Formula  Space group  System  Theory  Remark  Result
MgScPt  #62  neutral Sc-on-Mg antisite defect, 24-atom cell, from the pure elements  PET-OMAD-S (machine-learned potential)  -  E_form -0.20 eV
vanadium digermanide  #139  -  HSEsol  -  density of states within about 0.4 eV of the Fermi energy 0.343 states/eV per atom
La6Ni2In2SbS13  #143  -  optB88-vdW  not the ground state  max. atomic spin moment ms 1.159 μB
Nb2VAu2  I4/mmm  neutral V-on-Au antisite, 25-atom cell, from the pure elements  optPBE-vdW  doubtful: it includes the strain energy of another functional's geometry  E_form 0.97 eV
SnPt3S4Se4  #8  two-dimensional crystal, 1 layer  r2SCAN+D3(BJ)  doubtful  VBM depth below vacuum 6.03 eV
LaCoNiP2  I-4m2  (100) surface, 5.7 Å film  HSE12  -  density of states within about 0.2 eV of the Fermi energy 0.205 states/eV per atom; spin polarization P close to the Fermi level 45.95 %
MgGa2GeN4  #121  -  PET-OMat-S (machine-learned potential)  without LO-TO splitting  ω_max(Γ) 679 cm^-1
iron trialuminide (001) surface  #136  6.3 Å film  WC  doubtful: it includes the strain energy of another functional's geometry  γ_surf 2.27 J m-2
SnGeSb4Te8  Pm  neutral Te vacancy (site 2 of 8), 28-atom cell  HSE06+D3(BJ)  -  theoretical HOMO-LUMO gap 0.198 eV
CrTi2ZrN4  #160  P atom occupying a N lattice site (next to 3 Cr and 3 Ti), 1 in 16  DFT-PBEsol  -  density of states within about 0.4 eV of the Fermi energy 0.458 states/eV per atom; spin polarization P close to the Fermi level 3.22 %; M_tot per cell 3.137 μB; max. atomic spin moment ms 2.106 μB
SrSn2Te3 (010) surface  #12  13.7 Å film  DFT-r2SCAN  -  γ_surf 0.42 J m-2
Ir4Zn5  -  thin (110)-oriented layer, about 11 Å thick ({100} on the underlying cubic axes), with Ga for the outermost Zn  DFT-PBEsol  -  vacuum work function 5.07 eV
Ta4GaGeC2  #187  -  DFT-r2SCAN  -  lattice parameter along the a axis 3.187 Å; unit-cell edge length c 12.89 Å; density 13.04 g/cc; mean nearest-neighbor separation 2.327 Å; shortest interatomic distance d_min 2.185 Å
SnPbCd8Se2Te8  #65  -  PET-MAD-S 1.6 (machine-learned potential)  -  transverse sound velocity vt of the polycrystalline aggregate 1.858 km s⁻¹; Debye characteristic temperature from elastic data 202.7 K
KAg2VO4  #121  neutral vanadium-on-Ag antisite defect, 32-atom cell  DFT-r2SCAN  -  average nearest-neighbor outward relaxation at the defect site -0.410 Å; largest displacement magnitude among host-lattice atoms 0.426 Å
cubic V4GaSe8 (001) surface  -  10.0 Å film  DFT-r2SCAN  doubtful: the cells may differ in a second way, such as a distortion that only some of them made, so their differences needn't come from the stated change  VBM depth below vacuum 5.58 eV
HfTi2C (100) surface  #65  4.6 Å film  DFT (LDA)  -  vacuum work function 4.16 eV
AgCuCdSiTe4  #82  -  PBEsol+D3  -  theoretical widest DOS gap near the Fermi level EF 0.215 eV; theoretical HOMO-LUMO gap 0.215 eV
Li2CaBr4 (110) surface  #12  16.2 Å film  DFT-HSE06  -  γ_surf 0.21 J m-2
LaRhNiSnSb  #129  neutral Rh-on-Sn antisite defect, 30-atom cell, from the pure elements  AM05  doubtful: it includes the strain energy of another functional's geometry  E_form 1.21 eV
Ca2HFBr2  #115  -  SevenNet-0+D3(BJ) (machine-learned potential)  -  volume per atom 19.3 Å³/atom
SrAuSbTe3 (010) surface  #11  11.0 Å film  HSE12  -  theoretical minimum vertical band gap 1.501 eV
Pd2Pt2Ni4SiGe3  Pm  -  DFT-r2SCAN  -  density 11.26 g/cc; mean nearest-neighbor separation 2.362 Å; lattice parameter along the a axis 6.154 Å; b-axis length 3.607 Å; unit-cell edge length c 7.197 Å; conventional-cell β 90.20 degrees
Zr2TaFe  P4mm  (110) surface, 10.9 Å film  DFT-PBEsol  -  theoretical bandgap energy 0.00 eV